Task: estimate the DD-RSH-CAM result for interstitial Cl in Ga3AlP4 [P-43m] (an ordered alloy).
Answer: nearest-neighbor Cl-P distance (charge state +1) 2.08 Å and nearest-neighbor Cl-Al distance (charge state -1) 2.24 Å